First-principles data

SevenNet-l3i5+D3(BJ) (machine-learned potential) gives BiOF (Pbcm) a relative energy vs. the P4/nmm polymorph of -2.38 meV atom⁻¹.
PBE predicts that In2Ga2NAs3 (Pm) (-0.5% biaxial strain in the (100) plane) has an E_strained − E_unstrained of 0.471 meV atom⁻¹ and a ⟨σ∥⟩ (tension positive) of -0.664 GPa.